According to DFT-r2SCAN, amorphous Al78Ta14Zr8 oxide (remark: a learned potential made the glass) has a dielectric constant κ (static) of 11.2.
At the r²SCAN with HSE06's shift level, amorphous Ta80Al12Nb8 oxide (remark: a learned potential made the glass) shows a calculated E_Tauc of 4.61 eV and a n(633 nm) of 2.061.
According to DFT-HSE06, amorphous Ge29Si15Se56 (remark: a learned potential made the glass) has a calculated band gap excluding tail states of 2.29 eV.
According to DFT-r2SCAN, Fe56Co24P13C7 amorphous alloy (remark: a learned potential made the glass) has a dens. of 7.463 g/cc, an average CN of 12.0, a mean bond length of 2.522 Å and a formation energy per atom (E_form) of 0.0165 eV per atom.
According to r²SCAN+rVV10, a-Sb50As20S21Te9 (remark: a learned potential made the glass) has a dens. of 5.284 g/cc, a Young modulus of 27.0 GPa, an average CN of 2.81, a mean bond length of 2.687 Å and a formation energy per atom (E_form) of 0.0112 eV per atom.
According to DFT-HSE06, amorphous 39.9Al2O3–60.1SiO2 (mol%) (remark: a learned potential made the glass) has a calculated band gap (tail states included) of 5.64 eV.
According to DFT-r2SCAN, amorphous 61SiO2–39ZnO (mol%) (remark: a learned potential made the glass) has a dielectric constant κ (static) of 6.03.
At the DFT-r2SCAN level, amorphous 89.5HfO2–10.5Al2O3 (mol%) (remark: a learned potential made the glass) shows a dielectric constant κ (static) of 17.7.